DFT results

Task: estimate the PBEsol result for ZrMnCoGe (space group F-43m).
Answer: polycrystalline P-wave velocity 6.018 km/s, shear sound speed (polycrystalline) 3.162 km/s and Debye temperature Θ_D from the average sound velocity 444.6 K

Task: estimate the HSE06+D3(BJ) result for Hf₂PtS₅Se (space group P3m1, trigonal) (+2% [11̄00] uniaxial strain, lateral dimensions fixed).
Answer: wavenumber of the lowest-lying optical phonon at the Brillouin zone centre (negative if imaginary) 25.21 cm⁻¹